Computed values

With r2SCAN+rVV10, we obtain for a C atom (in C6H10; bonded to 3 H and C; one of 2 alike) of reacted 3-hexyne (turned into C7H13 (with CH3 from the slab, on Si)) on α-cristobalite SiO2(101) surface with 2.4 OSi(CH3)3 and 2.4 OH groups per nm² (surface coverage 0.61 nm⁻²) (remark: one of several forms of this termination; other products may be lower) a C-H bond distance of 1.09 Å, a carbon–carbon bond length of 1.53 Å and a vertical offset Δz from the highest non-H atom of the pre-adsorption surface of -1.1 Å.